{"formula": "potassium manganese fluoride", "sg": "Imma", "xc": "r2SCAN+U", "nearest neighbours (Mn–F) [Å]": 2.11, "nearest neighbours (K–F) [Å]": 2.70}
{"formula": "CuAl2Br8", "sg": "C2/m", "xc": "r2SCAN+U+rVV10", "nearest neighbours (Al–Br) [Å]": 2.26, "nearest neighbours (Cu–Br) [Å]": 2.46}
{"formula": "Zr3Al3Si2", "sg": "P-62m", "xc": "r2SCAN", "nearest neighbours (Al–Si) [Å]": 2.53, "nearest neighbours (Zr–Si) [Å]": 2.79}
{"formula": "NbW3Te6Se2", "sg": "Pmm2", "xc": "r2SCAN+rVV10", "nearest neighbours (Nb–Se) [Å]": 2.56, "nearest neighbours (W–Se) [Å]": 2.57, "nearest neighbours (W–Te) [Å]": 2.72}
{"formula": "Ti5Ga4", "sg": "P63/mcm", "xc": "r2SCAN", "nearest neighbours (Ti–Ga) [Å]": 2.58, "nearest neighbours (Ti–Ti) [Å]": 2.71}
{"formula": "β1-NiZn", "sg": "P4/mmm", "xc": "r2SCAN", "nearest neighbours (Ni–Zn) [Å]": 2.47}
{"formula": "La2Pt3Al4Ge", "sg": "P-4m2", "xc": "r2SCAN", "nearest neighbours (Pt–Al) [Å]": 2.46, "nearest neighbours (Al–Ge) [Å]": 2.59, "nearest neighbours (La–Al) [Å]": 3.31}
{"formula": "Y6Sb2Te3Se", "sg": "C2/m", "xc": "r2SCAN+rVV10", "nearest neighbours (Y–Se) [Å]": 2.85, "nearest neighbours (Y–Sb) [Å]": 3.01, "nearest neighbours (Y–Te) [Å]": 3.08}
{"formula": "MnCu4Zn", "sg": "P4/mmm", "xc": "r2SCAN", "nearest neighbours (Cu–Cu) [Å]": 2.50, "nearest neighbours (Cu–Zn) [Å]": 2.53, "nearest neighbours (Mn–Cu) [Å]": 2.56}
{"formula": "Cu6Au5Ge", "sg": "Immm", "xc": "r2SCAN", "nearest neighbours (Cu–Ge) [Å]": 2.51, "nearest neighbours (Cu–Au) [Å]": 2.62}
{"formula": "ScFe4Sn6", "sg": "I-42m", "xc": "r2SCAN", "nearest neighbours (Fe–Fe) [Å]": 2.42, "nearest neighbours (Fe–Sn) [Å]": 2.61, "nearest neighbours (Sc–Sn) [Å]": 3.12}
{"formula": "CaRuPtGe2", "sg": "I-4m2", "xc": "r2SCAN", "nearest neighbours (Pt–Ge) [Å]": 2.46, "nearest neighbours (Ru–Ge) [Å]": 2.46, "nearest neighbours (Ca–Ge) [Å]": 3.22}